Simulation summary

When dissolved Fe in TaN (space group P-6m2) (rich limits set by the pure elements or spontaneous vacancies, ignoring other compounds) is calculated with PBEsol on r2SCAN geometries (remark: the same calculation in r2SCAN missed its lab check), the Ta-rich equilibrium activation enthalpy of diffusion via V_Ta, with its most stable site as the zero of energy is 6.54 eV and the N-rich equilibrium activation enthalpy of diffusion via V_Ta, with its most stable site as the zero of energy is 3.87 eV.